First-principles data

According to r2SCAN, (111) cleavage through a layer of substitutional Se on Si sites in CoSi₂ in Fm3̄m, No. 225 (fluorite-type, areal density 2.05 nm⁻² of Se (1 in 4 primitive cells of the plane), charge-neutral, split between layers 1.53 Å apart, Si termination on both halves, Se incorporated in the uncleaved crystal) has a q_Bader(Se) of -0.42 e, a d_min(Se-Co) of 2.29 Å and an expansion perpendicular to the sheet of 0.04 Å.

At the r2SCAN level, CdSe in F4̄3m, No. 216 shows a Bader atomic charge on Se, site with 4 Cd neighbours of -0.80 e and a Bader atomic charge on Cd, site with 4 Se neighbours of 0.80 e.